DFT results

Within r²SCAN, orthorhombic TaVAl6 (space group Cmmm, no. 65) (-1% biaxial strain in the (010) plane) is found to have an average volume per atom of 15 Å³ per atom.
Within rMS-RPBEl, LiN3 (space group R-3m) is found to have an average volume per atom of 12 Å³ per atom.
orthorhombic ZnHg3Te4 (space group Amm2, no. 38) was studied in PBEsol, where its average volume per atom equals 33 Å³ per atom.
Within SevenNet-l3i5 (machine-learned potential), orthorhombic Re5Ga (space group Cmmm, no. 65) is found to have an average volume per atom of 15 Å³ per atom.
tetragonal Cs3RbS2 (space group P-4m2, no. 115) was studied in PBEsol, where its average volume per atom equals 42 Å³ per atom.
rhombohedral NaScTe2 (space group R-3m, no. 166) was studied in PET-OMat-S (machine-learned potential), where its average volume per atom equals 29 Å³ per atom.
monoclinic Au2CuSn4 (space group C2/m, no. 12) (at 2 GPa) was studied in PET-OMAD-S (machine-learned potential), where its average volume per atom equals 21 Å³ per atom.
rhombohedral Sc2MnAlO6 (space group R3, no. 146) was studied in r²SCAN, where its average volume per atom equals 10 Å³ per atom.